DFT results

formula  system  method  remark  d_min(Ir–Ir) [angstrom]  length of the longest iridium–iridium bond [angstrom]  d_min(Ir_surf–C_ads) [angstrom]  longest Ir–C bond length to the adsorbate [angstrom]
Ir(111)-(2×2) with 0.25 ML of O in fcc sites  surface Ir atom (bonded to 9 Ir, and to 2 C of the adsorbate; 1.1 Å below the adsorbate-free surface's top heavy atom; one of 2 alike) beside the adsorbed product of the step RuCp2 → Ru(C5H5)* + C5H5*, surface concentration Γ = 0.98 nm⁻²  r2SCAN+rVV10  the product may have lower forms  2.68  2.81  2.19  2.22